Calculated properties

r²SCAN + spin-orbit coupling predicts that C10H15N3O5 (P2_1) has a valence spin splitting of 0.00 meV and a conduction spin splitting of 0.00 meV.

r²SCAN + spin-orbit coupling gives RbSeS4 (P-1) a valence spin splitting of 0.00 meV, a valence spin splitting coefficient α of 0.00 eV Å, a conduction spin splitting of 0.00 meV and a conduction spin splitting coefficient α of 0.00 eV Å.

r²SCAN + spin-orbit coupling gives KCd4P3 (R-3m) a valence spin splitting of 0.00 meV, a valence spin splitting coefficient α of 0.00 eV Å, a conduction spin splitting of 0.00 meV and a conduction spin splitting coefficient α of 0.00 eV Å.

r²SCAN + spin-orbit coupling predicts that barium monotelluride (P6_3/mmc) has a valence spin splitting of 0.00 meV, a valence spin splitting coefficient α of 0.00 eV Å, a conduction spin splitting of 0.00 meV and a conduction spin splitting coefficient α of 0.00 eV Å.

r²SCAN + spin-orbit coupling predicts that Hf2YF11 (Ibam) has a valence spin splitting of 0.00 meV, a valence spin splitting coefficient α of 0.00 eV Å, a conduction spin splitting of 0.00 meV and a conduction spin splitting coefficient α of 0.00 eV Å.

r²SCAN + spin-orbit coupling gives YbCaH2Cl2 (P4mm) a valence spin splitting of 25 meV, a conduction spin splitting of 6 meV and a conduction spin splitting coefficient α of 0.18 eV Å.

r²SCAN + spin-orbit coupling gives RbAgCdCl4 (P21/m) a valence spin splitting of 0.00 meV, a valence spin splitting coefficient α of 0.00 eV Å, a conduction spin splitting of 0.00 meV and a conduction spin splitting coefficient α of 0.00 eV Å.

r²SCAN + spin-orbit coupling gives CdMg2K3Cl9 (P-3m1) a valence spin splitting of 0.00 meV, a valence spin splitting coefficient α of 0.00 eV Å, a conduction spin splitting of 0.00 meV and a conduction spin splitting coefficient α of 0.00 eV Å.

r²SCAN + spin-orbit coupling predicts that Sn2Mg2K3Rb (Pm) has a valence spin splitting of 0.00 meV and a conduction spin splitting of 1 meV.

r²SCAN + spin-orbit coupling predicts that LiCaGaP2 (C2/m) has a valence spin splitting of 0.00 meV, a valence spin splitting coefficient α of 0.00 eV Å, a conduction spin splitting of 0.00 meV and a conduction spin splitting coefficient α of 0.00 eV Å.

r²SCAN + spin-orbit coupling predicts that Ba3AsP (P2_1/c) has a valence spin splitting of 0.00 meV, a valence spin splitting coefficient α of 0.00 eV Å, a conduction spin splitting of 0.00 meV and a conduction spin splitting coefficient α of 0.00 eV Å.

r²SCAN + spin-orbit coupling predicts that Ca5P3H (P6_3/mcm) has a valence spin splitting of 0.00 meV, a valence spin splitting coefficient α of 0.00 eV Å, a conduction spin splitting of 0.00 meV and a conduction spin splitting coefficient α of 0.00 eV Å.

r²SCAN + spin-orbit coupling predicts that BaSrMgSe3 (Pnma) has a valence spin splitting of 0.00 meV, a valence spin splitting coefficient α of 0.00 eV Å, a conduction spin splitting of 0.00 meV and a conduction spin splitting coefficient α of 0.00 eV Å.

r²SCAN + spin-orbit coupling predicts that Os2Rb3Br9 (P6_3/mmc) has a valence spin splitting of 0.00 meV, a valence spin splitting coefficient α of 0.00 eV Å, a conduction spin splitting of 0.00 meV and a conduction spin splitting coefficient α of 0.00 eV Å.

r²SCAN + spin-orbit coupling gives SnZn3F8 (Cm) a valence spin splitting of 5 meV, a conduction spin splitting of 6 meV and a conduction spin splitting coefficient α of 0.11 eV Å.

r²SCAN + spin-orbit coupling predicts that CaTi2F10 (C2) has a valence spin splitting of 0.00 meV and a conduction spin splitting of 0.00 meV.

r²SCAN + spin-orbit coupling gives Cd2Cu2Sr3Sb4 (P-3m1) a valence spin splitting of 0.00 meV, a valence spin splitting coefficient α of 0.00 eV Å, a conduction spin splitting of 0.00 meV and a conduction spin splitting coefficient α of 0.00 eV Å.

r²SCAN + spin-orbit coupling predicts that CdAg2SiTe2Se2 (Fmm2) has a valence spin splitting of 10 meV, a valence spin splitting coefficient α of 0.43 eV Å, a conduction spin splitting of 9 meV and a conduction spin splitting coefficient α of 0.59 eV Å.

r²SCAN + spin-orbit coupling gives Hg(OH)F (P212121) a valence spin splitting of 0.00 meV, a valence spin splitting coefficient α of 0.09 eV Å, a conduction spin splitting of 0.00 meV and a conduction spin splitting coefficient α of 0.06 eV Å.

r²SCAN + spin-orbit coupling predicts that C12H10Br3N2Sb (P-1) has a valence spin splitting of 0.00 meV, a valence spin splitting coefficient α of 0.00 eV Å, a conduction spin splitting of 0.00 meV and a conduction spin splitting coefficient α of 0.00 eV Å.

r²SCAN + spin-orbit coupling gives HgTl4Cl4 (I4/m) a valence spin splitting of 0.00 meV, a valence spin splitting coefficient α of 0.00 eV Å, a conduction spin splitting of 0.00 meV and a conduction spin splitting coefficient α of 0.00 eV Å.

r²SCAN + spin-orbit coupling gives gamma-germanium(IV) nitride a valence spin splitting of 0.00 meV, a valence spin splitting coefficient α of 0.00 eV Å, a conduction spin splitting of 0.00 meV and a conduction spin splitting coefficient α of 0.00 eV Å.

r²SCAN + spin-orbit coupling predicts that C9H17NO6 (P2_1) has a valence spin splitting of 0.00 meV and a conduction spin splitting of 0.00 meV.

r²SCAN + spin-orbit coupling gives Li2NbS3 (P-1) a valence spin splitting of 0.00 meV, a valence spin splitting coefficient α of 0.00 eV Å, a conduction spin splitting of 0.00 meV and a conduction spin splitting coefficient α of 0.00 eV Å.